DFT results

| crystal | space group | functional | remark | energy of mixing from Fe2IrAl3 and Fe2RuAl3 in the P4/mmm structure [meV/atom] |
|---|---|---|---|---|
| Fe4RuIrAl6 | I4/mmm, #139 | SevenNet-l3i5 (machine-learned potential) | doubtful: the cell and its end members may not have kept one structure | -18.88 |